Calculated properties

DFT (r2SCAN) gives CaCoOS in P6$_3$mc, hexagonal a mean on-site force constant Φ$_{ii}$ of Ca of 116 N/m, a mean on-site force constant Φ$_{ii}$ of Co of 173 N/m, a mean on-site force constant Φ$_{ii}$ of O of 163 N/m and a mean on-site force constant Φ$_{ii}$ of S of 135 N/m.

DFT (r2SCAN) gives Ba4LaRu3O12 in C2/m a mean on-site force constant Φ$_{ii}$ of Ba of 73 N/m, a mean on-site force constant Φ$_{ii}$ of La of 220 N/m, a mean on-site force constant Φ$_{ii}$ of Ru of 545 N/m and a mean on-site force constant Φ$_{ii}$ of O of 158 N/m.

r2SCAN+U predicts that TaVO$_4$ in P2/c, monoclinic has a mean on-site force constant Φ$_{ii}$ of Ta of 493 N/m, a mean on-site force constant Φ$_{ii}$ of V of 280 N/m and a mean on-site force constant Φ$_{ii}$ of O of 231 N/m.

DFT (r2SCAN) predicts that ordered Mg$_{0.5}$Zn$_{0.5}$S in P-4m2, tetragonal has a mean on-site force constant Φ$_{ii}$ of Mg of 120 N/m, a mean on-site force constant Φ$_{ii}$ of Zn of 103 N/m and a mean on-site force constant Φ$_{ii}$ of S of 141 N/m.